lutetium tantalate in #5 / DFT (PBE) / energy per atom referenced to the P2/c atomic arrangement 63.89 meV atom⁻¹